First-principles data

r2SCAN meta-GGA gives YBeAl (P-6m2) a magnetic moment per atom of 0.0 μB/atom.
r2SCAN+rVV10 predicts that cubic AsBaCeP (F4̄3m) has a shear modulus G of 34 GPa and a Young's modulus E of 86 GPa.
HSE06 hybrid DFT gives rhombohedral Al₄O₁₂Sc₂W (R3̄) (temperature: 300) a κL,c (300 K, BTE, HSE06) of 10.74 W m-1 K-1.
r2SCAN meta-GGA predicts that orthorhombic LiZn₃ (Pnma) has a bulk modulus of 66 GPa.
r2SCAN meta-GGA gives the (100) surface of La2MgO4 (Cmce) (remark: may be polar) an E_surf of 2.4 J m-2.
r2SCAN meta-GGA gives monoclinic N₈Sn₃TaZn₄ (Cm) a shear modulus G of 59 GPa and a Young's modulus E of 155 GPa.
HSE06, of the electrons alone, at long wavelengths predicts that rhombohedral BGeO₃ (R3̄) has an optical birefringence of 0.073 and a real part of the refractive index of 1.974.
r2SCAN+rVV10, for the best-conducting or the mean polarisation predicts that rhombohedral LiNaSe₃Te₂Y₃ (R3m) has a photon energy at which the interband ε2 reaches 1 for the best-conducting or the mean polarization of 0.99 eV and a lowest plasmon energy ħω_p (highest-conductivity or averaged polarization) of 0.99 eV.
r2SCAN meta-GGA gives Mn2Si (P4/nmm) a volume of 14 A^3/atom.
HSE06 hybrid DFT predicts that uvarovite (Ca₃Cr₂O₁₂Si₃) has a calculated Eg^dir of 5.37 eV.
r2SCAN+rVV10 predicts that rhombohedral AgBiO₆Ti₂(21̄1̄3) (R3) has an E_surf of 1.2 J m-2.
r2SCAN meta-GGA predicts that orthorhombic Ge₂Nb (Cmcm) has a mass density of 7.86 g/cc, an energy above the convex hull of competing phases of 148 meV atom⁻¹, a cohesive energy per atom of 4.90 eV per atom and a DOS at the Fermi level of 0.51 per eV per atom. Experimentally, Ge2Nb (CrSi2 type, P6222) has a density of 8.2 g/cm³ (x-ray density).